DFT results

CsP2H3O6 [P-1], neutral O vacancy (site 2 of 6), 24-atom cell, from the pure elements / WC (remark: doubtful: it includes the strain energy of another functional's geometry) / formation enthalpy 3.57 eV
CsLaCdTe₃ [Cmcm], neutral V_La, 36-atom supercell, referenced to the pure elements / N12 / formation enthalpy 6.15 eV